DFT results

amorphous indium zinc oxide with an atomic In:Zn ratio of 2:1, In atom (bonded to 5 O; 3.55 Å from the defect) at interstitial H (charge -1; as H on metal; nearest metals In at 1.8 Å, In at 1.8 Å, In at 3.2 Å, In at 3.5 Å and In at 3.6 Å) by HSE06 on r2SCAN geometries (remark: such values missed their lab check, which had only other elements; a learned potential made the glass; usually not the lowest form at this charge; includes a lasting rearrangement of the glass) → quadrupole coupling constant C_Q of ¹¹⁵In 113 MHz